Calculated properties

rhombohedral Ba₃CaPdO₆ (#167), mobile holes (h⁺) by r2SCAN + spin-orbit coupling → Seebeck coefficient at 900 K (doping 1e+18 per cm³) 784 μV/K, Seebeck coefficient at 900 K (doping 1e+19 per cm³) 586 μV/K, Seebeck coefficient at 900 K (doping 1e+20 per cm³) 389 μV/K, Seebeck coefficient at 900 K (doping 1e+21 per cm³) 201 μV/K
C2H3CuN4S (P21/c), electrons by HSE06 + spin-orbit coupling (remark: The electrons are so heavy that they may hop rather than move in bands, which the calculation assumes) → Seebeck coefficient at 900 K (doping 1e+18 per cm³) -818 μV/K, Seebeck coefficient at 900 K (doping 1e+19 per cm³) -620 μV/K, Seebeck coefficient at 900 K (doping 1e+20 per cm³) -421 μV/K, Seebeck coefficient at 900 K (doping 1e+21 per cm³) -220 μV/K
double perovskite Sr₂YSbO₆, mobile holes (h⁺) by HSE06 + spin-orbit coupling (remark: The holes are so heavy that they may hop rather than move in bands, which the calculation assumes) → Seebeck coefficient at 900 K (doping 1e+18 per cm³) 906 μV/K, Seebeck coefficient at 900 K (doping 1e+19 per cm³) 708 μV/K, Seebeck coefficient at 900 K (doping 1e+20 per cm³) 510 μV/K, Seebeck coefficient at 900 K (doping 1e+21 per cm³) 313 μV/K
rhombohedral CdGaSbTe (#160), mobile holes (h⁺) by HSE06 + spin-orbit coupling → Seebeck coefficient at 900 K (doping 1e+18 per cm³) 31 μV/K, Seebeck coefficient at 900 K (doping 1e+19 per cm³) 343 μV/K, Seebeck coefficient at 900 K (doping 1e+20 per cm³) 190 μV/K, Seebeck coefficient at 900 K (doping 1e+21 per cm³) 71 μV/K
C10H8CdN2O4S (P-421m), electrons by r2SCAN + spin-orbit coupling (remark: The electrons are so heavy that they may hop rather than move in bands, which the calculation assumes) → Seebeck coefficient at 900 K (doping 1e+18 per cm³) -758 μV/K, Seebeck coefficient at 900 K (doping 1e+19 per cm³) -560 μV/K, Seebeck coefficient at 900 K (doping 1e+20 per cm³) -360 μV/K, Seebeck coefficient at 900 K (doping 1e+21 per cm³) -151 μV/K
cubic Li₂MgSi (#215), mobile holes (h⁺) by HSE06 + spin-orbit coupling → Seebeck coefficient at 900 K (doping 1e+18 per cm³) 124 μV/K, Seebeck coefficient at 900 K (doping 1e+19 per cm³) 262 μV/K, Seebeck coefficient at 900 K (doping 1e+20 per cm³) 298 μV/K, Seebeck coefficient at 900 K (doping 1e+21 per cm³) 121 μV/K
Cu2ZnSnS4 (P-42m), electrons by r2SCAN + spin-orbit coupling (remark: The undoped crystal's own electrons and holes change the coefficient by 10 μV/K or more up to 10¹⁸ per cm³ at 300 K, up to 10¹⁹ at 600 K and up to 10²⁰ at 900 K, and the second set's often at heavier doping and lower temperature too. Those values hang on the gap, and on giving electrons and holes the same relaxation time. r2SCAN usually makes a gap too narrow. HSE06 gives these bands a gap of 0.98 eV) → Seebeck coefficient at 900 K (doping 1e+18 per cm³) -71 μV/K, Seebeck coefficient at 900 K (doping 1e+19 per cm³) -99 μV/K, Seebeck coefficient at 900 K (doping 1e+20 per cm³) -138 μV/K
orthorhombic KNaTe (#62), conduction-band electrons by HSE06 + spin-orbit coupling → Seebeck coefficient at 900 K (doping 1e+18 per cm³) -449 μV/K, Seebeck coefficient at 900 K (doping 1e+19 per cm³) -256 μV/K, Seebeck coefficient at 900 K (doping 1e+20 per cm³) -97 μV/K
tetragonal CuAlBr₄ (#112), conduction-band electrons by HSE06 + spin-orbit coupling → Seebeck coefficient at 900 K (doping 1e+18 per cm³) -495 μV/K, Seebeck coefficient at 900 K (doping 1e+19 per cm³) -299 μV/K, Seebeck coefficient at 900 K (doping 1e+20 per cm³) -127 μV/K
BrCl (Cmcm), holes by r2SCAN + spin-orbit coupling → Seebeck coefficient at 900 K (doping 1e+18 per cm³) 790 μV/K, Seebeck coefficient at 900 K (doping 1e+19 per cm³) 592 μV/K, Seebeck coefficient at 900 K (doping 1e+20 per cm³) 395 μV/K, Seebeck coefficient at 900 K (doping 1e+21 per cm³) 207 μV/K
Zr2TiNi4Sb4 (I-42m), holes by r2SCAN + spin-orbit coupling (remark: The undoped crystal's own electrons and holes change the coefficient by 10 μV/K or more up to 10¹⁸ per cm³ at 600 K and up to 10¹⁹ at 900 K, and the second set's often at heavier doping and lower temperature too. Those values, of which some even have their sign reversed, hang on the gap, and on giving electrons and holes the same relaxation time. HSE06 gives these bands a gap of 0.69 eV) → Seebeck coefficient at 900 K (doping 1e+18 per cm³) -30 μV/K, Seebeck coefficient at 900 K (doping 1e+19 per cm³) 218 μV/K, Seebeck coefficient at 900 K (doping 1e+20 per cm³) 321 μV/K, Seebeck coefficient at 900 K (doping 1e+21 per cm³) 162 μV/K
monoclinic TeSe₂ (#5), conduction-band electrons by HSE06 + spin-orbit coupling → Seebeck coefficient at 900 K (doping 1e+18 per cm³) -561 μV/K, Seebeck coefficient at 900 K (doping 1e+19 per cm³) -384 μV/K, Seebeck coefficient at 900 K (doping 1e+20 per cm³) -226 μV/K, Seebeck coefficient at 900 K (doping 1e+21 per cm³) -132 μV/K